Computed values

Within rev-vdW-DF2, Hf(CH3O)(ad) + H(ad) → Hf(ad) + CH3OH(ad) on Hf/N-terminated HfN(100) (remark: the saddle is only one stage's, and another may be higher; DFT didn't follow the whole path) is found to have a transition-state Hf–O bond length for the bond being broken of 2.30 Å, an O–H distance in the transition state, forming bond of 1.21 Å, an absolute value of the transition-state imaginary frequency, frozen slab of 1315 cm-1, a transition-state net Bader charge of the adsorbate of 0.01 e and a zero-point energy correction to the forward activation energy of -0.04 eV.